* Sc4AlGeN2 (P-6m2): r²SCAN ΔEf -1.34 eV atom⁻¹
* Ac3ScP2N6 (P-3m1): r²SCAN ΔEf -1.47 eV atom⁻¹
* CsNaPuO3 (P21/m): r²SCAN ΔEf -2.45 eV atom⁻¹
* gamma-MgH2 (Pbcn): r²SCAN ΔEf -0.26 eV atom⁻¹; vs expt.: MgH2 (P42/mnm): formation enthalpy -75.7 kJ/mol (298 K)
* NaZnVCl6 (P-31c): r2SCAN+U ΔEf -1.57 eV atom⁻¹
* LaAlSi (P-6m2): r²SCAN ΔEf -0.73 eV atom⁻¹
* ZrMnIr2 (P4/mmm): r²SCAN ΔEf -0.78 eV atom⁻¹
* ω-Nb: r²SCAN ΔEf 0.19 eV atom⁻¹
* MnNi4Pt4 (I4/mmm): r²SCAN ΔEf -0.24 eV atom⁻¹
* K3Y2SbTe6 (C2/m): r2SCAN+rVV10 ΔEf -1.31 eV atom⁻¹
* Y3Ag3SbS8 (R-3m): r²SCAN ΔEf -1.25 eV atom⁻¹
* Ca2Pd4Zn5 (Fmmm): r²SCAN ΔEf -0.57 eV atom⁻¹